First-principles data

1. Mg2IrAl3 [R-3m]: vdW-DF3-opt2 atomic volume 16.7 Å^3/atom
2. GaAl2P3 [P3m1], -0.8% strain applied along the [0001] axis: AM05 E_strain 0.628 meV atom⁻¹, uniaxial normal stress (compression negative) -1.203 GPa
3. ScCo2Hf [Fm-3m]: PET-OMat-S (machine-learned potential) E_form -0.40 eV atom⁻¹
4. BaAu2Ga2 [I4/mmm]: WC density of states N(E) averaged over approximately EF ± 0.2 eV 0.568 states/eV per atom
5. In3PAsSb [P3m1]: PET-MAD-S 1.6 (machine-learned potential) Voigt–Reuss–Hill shear modulus 24.25 GPa, E_VRH 63.15 GPa, C11 88.35 GPa, C12 36.65 GPa, C13 32.06 GPa, C33 101.0 GPa
6. Sn2HfSiO8 [C2/m]: r2SCAN E_form -2.56 eV atom⁻¹
7. Hf2GaAl [Fm-3m]: HSE06 (remark: without LO-TO splitting) maximum zone-center phonon frequency (no LO-TO splitting) 237 cm⁻¹
8. Sr3AlPO3 [P63/mmc]: r2SCAN+D4 E_form -2.46 eV atom⁻¹
9. LaRuCoB2 [I-4m2]: r2SCAN lattice constant a 3.791 Å, unit-cell parameter c 10.14 Å, calculated density 7.300 g/cm³, average nearest-neighbour interatomic distance 2.273 Å
10. YSF [P63mc]: PBEsol theoretical bandgap energy 3.02 eV
11. Ba4GeP [P4/mmm], sheared by +5.4% between the [110] and [001] axes: HISS theoretical bandgap energy 0.00 eV
12. Ta2NbN3 [P-62c]: r2SCAN atomic volume 11.4 Å^3/atom